Q: What does DFT-HSE06 give for CdC4N2H4Cl2 (C2/m)?
A: The computed E_g is 3.85 eV.

Task: estimate the DFT-r2SCAN result for Cu3TiO6 (C2/m).
Answer: formation energy from the elements -1.38 eV/atom

Q: What does r²SCAN+rVV10 give for the monoclinic As2TeSe2 (401) surface (C2/m, #12)?
A: The surface energy σ is 0.22 J/m^2.

Q: What does DFT-r2SCAN give for the orthorhombic Mg3In2Ge3 (100) surface (Pnma, #62) (another cut)?
A: The work function φ is 4.32 eV.